Calculated properties

At the a learned potential, which relaxed it where DFT didn't level, Rb2OsTaO6 [P6_3mc, No. 186] shows a volume from machine-learning force field relaxation without DFT refinement of 14.29 Å3/atom, an E_form (relaxed and evaluated with an ML potential) of -2.053 eV per atom and a ML-predicted energy above hull at the ML-relaxed geometry of 39 meV atom⁻¹.

At the r2SCAN meta-GGA level, Mg3Au [P63cm] shows a magnetic moment of 0.0 Bohr magnetons per atom.

At the HSE06+D3 level, CuGaSi2P4 [I-42m, No. 121] shows a calculated lowest direct bandgap of 1.26 eV and a crystal density of 3.65 g/cc.

According to HSEsol, KNa2Bi [Fm-3m, No. 225] has a magnetic moment of 0.0 Bohr magnetons per atom.

At the r²SCAN+rVV10 level, FeAlBr6 [R3, No. 146] shows a calculated lowest direct bandgap of 1.22 eV.

At the r2SCAN meta-GGA level, MoCoB [Pnma, No. 62] shows a magnetic moment of 0.0 Bohr magnetons per atom.

According to HSE06 hybrid DFT, caesium tetrafluoroborate [P6_3mc, No. 186] has a calculated band gap E_g of 9.3 eV.

At the r2SCAN meta-GGA level, SnB6O4N4 [C2, No. 5] shows a crystal density of 3.15 g/cc and an E_coh of 6.44 eV per atom.